Simulation summary

With r2SCAN+SOC, we obtain for Br substituting for S in La3S4 (I-43d) (1 in 16) (remark: doubtful: the average over energy may be far from the value at the Fermi level itself, and can even change the other way) a density of states N(E) averaged over approximately EF ± 0.4 eV of 0.660 states/eV per atom.